DFT results

Task: estimate the DFT-r2SCAN result for PbO2 (I41/amd).
Answer: lattice parameter a 4.228 Å, lattice parameter c 10.75 Å, crystallographic density D_x 8.271 g/cc, mean nearest-neighbour distance 2.171 Å, shortest O nearest-neighbour distance 2.171 Å and maximum distance from O to its first-shell neighbors 2.176 Å
In experiments on PbO2 (plattnerite (tetragonal), P42/mnm), the density is 9.4 g/cm³.

Q: What does DFT-r2SCAN give for C16 Al2Cu (-2.25% uniaxial strain parallel to [100])?
A: The DOS near E_F (about ±0.2 eV) is 0.318 states/eV per atom, the E(ε) − E(0) is 3.282 meV/atom and the applied uniaxial stress (σ > 0 for tension) is -3.265 GPa.

Task: estimate the DFT-PBEsol result for Ir3CuAl6 (P3m1).
Answer: V/N 15.4 A^3/atom

Q: What does HSE06+D3 give for Br3F (Cmc2_1) (under an applied pressure of 2 GPa)?
A: The theoretical energy band gap is 2.67 eV.

Task: estimate the DFT-r2SCAN result for MgYAu2 (Amm2).
Answer: V/N 21.9 A^3/atom

Q: What does DFT-PBEsol give for Co3Sb (Pm-3m)?
A: The softest optical mode frequency at q = 0 (negative if unstable) is 156.1 cm-1.

Task: estimate the PET-OMAD-S (machine-learned potential) result for Mo2ZnC (R-3m).
Answer: compression modulus 172 GPa

Task: estimate the DFT-HSE06 result for Ga8N7Sb (I-42m) (remark: doubtful).
Answer: theoretical energy band gap 0.27 eV

Q: What does DFT (LDA) give for Sn2HgS3 (I4/mmm)?
A: The E_form is -0.42 eV per atom.

Q: What does PET-OMAD-S (machine-learned potential) give for Zr4GaSi (I422)?
A: The V/N is 19.3 A^3/atom.

Q: What does DFT-PBEsol give for HfGeSi2O8 (I-4m2)?
A: The softest optical mode frequency at q = 0 (negative if unstable) is -68.48 cm-1, the direction-averaged optical dielectric constant is 4.378 and the static refractive index n(0) averaged over directions is 2.092.

Q: What does DFT-PBEsol give for Ti2NbNi3Cu3Al3 (Imm2) (under an applied pressure of 20 GPa)?
A: The V/N is 11.8 A^3/atom.